DFT results

Formula  System  Theory  Remark  Vertical transition level relative to the valence band maximum of In0.5Ga0.5As, q = +2 → +1 [eV]  Franck-Condon relaxation energy in charge state +1 after the vertical transition from +2 [eV]  Configuration coordinate displacement ΔQ for the +2/+1 transition [amu^½ Å]
In-on-P substitution close to the interface of a pseudomorphic In0.5Ga0.5As layer on InP(001)  8.1 Å from the interface 1 plane, in InP, coordinated to 4 In  HSE06  one site in one model; one charge is only metastable; not converged with the cell's size; this method missed its lab check  0.09  0.30  5.7